Calculated properties

[GGA-PBE] HfZr2TiO8 (Pmm2, orthorhombic) (remark: doubtful): electron band mass = 2.94 m₀
[vdW-DF-C09] BaLaBiCl8 (C2, monoclinic), +2% uniaxial deformation along [010] (remark: doubtful): electron band mass = 1.14 m₀
[GGA-PBE] Sn3Si2GeSe12 (P1) (remark: doubtful): electron band mass = 0.37 m₀
[PBE+D3(BJ)] TaSbMo2O11 (R3m, rhombohedral) (remark: doubtful): electron band mass = 1.57 m₀
[GGA-PBE] Pb2STe (Pmm2, orthorhombic), (100) plane strained biaxially by -3%: electron band mass = 0.19 m₀
[GGA-PBE] yttria (R-3c, rhombohedral), (0001) plane strained biaxially by -1.5%: electron band mass = 0.48 m₀
[TPSS] BaSrTiPbO6 (Pmm2): electron band mass = 0.52 m₀
[LDA] In3Al3PAs5 (P3m1, trigonal): electron band mass = 0.05 m₀
[GGA-PBEsol] TaSbO5 (Cmmm, orthorhombic): electron band mass = 0.34 m₀
[rev-vdW-DF2] hexagonal boron nitride, (0001) plane strained biaxially by +3%: electron band mass = 0.52 m₀
[PW91] BaCu2O2 (I4_1/amd, tetragonal), -4.5% equibiaxial strain in (100), other strain components zero: electron band mass = 0.32 m₀
[LDA] MoWTe4 (C2/m, monoclinic), +3.6% uniaxial deformation along [010] (remark: doubtful): electron band mass = 0.55 m₀
[GGA-PBEsol] Pb2ZnI6 (P3m1, trigonal): electron band mass = 0.59 m₀
[rev-vdW-DF2] AlB3N4 (Imm2, orthorhombic), 3 GPa: electron band mass = 0.52 m₀
[r²SCAN] Li4Cl3Br (C2/m, monoclinic), (010) plane strained biaxially by +1.2%: electron band mass = 0.47 m₀
[LDA] ScAlN2 (P4/mmm, tetragonal), (110) plane strained biaxially by -1.6%: electron band mass = 0.17 m₀
[GGA-PBE] HfZr3O8 (P-4m2), +0.75% biaxial strain in the (001) plane: electron band mass = 0.88 m₀
[GGA-PBEsol] SnSiO4 (C2, monoclinic), +1.5% uniaxial deformation along [010]: electron band mass = 0.64 m₀
[LDA] ScBi2GaO6 (R-3, rhombohedral), (0001) plane strained biaxially by -2%: electron band mass = 0.42 m₀
[GGA-PBEsol] Ga2AlInO6 (R3, rhombohedral): electron band mass = 0.24 m₀
[GGA-PBE] HfZrGe2O8 (C2/m), +1.5% uniaxial strain along [010]: electron band mass = 0.33 m₀
[GGA-PBEsol] Cd2SSe (R3m), +1.5% biaxial strain in the (0001) plane: electron band mass = 0.07 m₀
[LDA] WMoS2Se2 (P-6m2, hexagonal): electron band mass = 0.49 m₀
[GGA-PBEsol] Ruddlesden-Popper Sr2HfO4 (I4/mmm, tetragonal) (remark: doubtful): electron band mass = 0.49 m₀